DFT results

Pb4SeBr6 (Imm2, No. 44) was studied in r2SCAN+rVV10, where its effective mass of electrons along the crystallographic a axis equals 0.26 m₀, its electron effective mass along the b axis equals 0.41 m₀ and its electron effective mass along [001] equals 0.60 m₀.
K2NpI4Cl2 (C2/m) was studied in r2SCAN+rVV10, where its electron effective mass along the b axis equals 2.6 m₀ and its conduction-band effective mass at 12° from the normal to the (001) plane equals 28 m₀.
Within r2SCAN+rVV10, P2TeS8 (C2/m, No. 12) is found to have a me* (26° from [101]) of 0.073 m₀, an effective electron mass m*e (∥ [10−1]) of 3.3 m₀ and an electron effective mass along the b axis of 19 m₀.
Within r2SCAN+rVV10, CH6N2OS (P21/c) is found to have a me* (19° from [10−1]) of 1.9 m₀, a me* (3° from [101]) of 2.1 m₀ and an electron effective mass along the b axis of 3.5 m₀.
Within r2SCAN+U+rVV10, K2MnBr2Cl2 (Immm) is found to have an effective mass of electrons along the crystallographic a axis of 0.48 m₀, an electron effective mass along the b axis of 1.6 m₀ and an electron effective mass along [001] of 2.0 m₀.
Ti2CsCl7 (P2_1/m, No. 11) was studied in r2SCAN+U+rVV10, where its electron effective mass along [001] equals 7.8 m₀.
Within r2SCAN+rVV10, C16H18N2O (P-1, No. 2) is found to have an electron mass 21° off the a-axis of 11 m₀, an effective electron mass along a direction 14° from [010] of 21 m₀ and a conduction-band effective mass at 18° from the normal to the (001) plane of 47 m₀.
Within r2SCAN+U, CaCrO3 (P-1) is found to have an effective electron mass m*e (∥ [110]) of 2.2 m₀, a me* (23° from [1−10]) of 12 m₀ and a me* (22° from [101]) of 16 m₀.
Sr2BaSb2 (P-3m1, No. 164) was studied in r2SCAN+rVV10, where its in-plane (ab) electron effective mass equals 0.66 m₀ and its electron effective mass along [001] equals 0.69 m₀.
Within r²SCAN, WPaCaO6 (P-31c, No. 163) is found to have an in-plane (ab) electron effective mass of 1.7 m₀ and an electron effective mass along [001] of 13 m₀.
MoCr2O8 (Cmm2, No. 35) was studied in r2SCAN+U+rVV10, where its effective mass of electrons along the crystallographic a axis equals 0.57 m₀ and its electron effective mass along [001] equals 3.8 m₀.
CdPbCaO2Cl2 (Cm, No. 8) was studied in r²SCAN, where its electron effective mass along the b axis equals 0.67 m₀, its effective mass of electrons along the crystallographic a axis equals 0.71 m₀ and its effective electron mass along c* equals 12 m₀.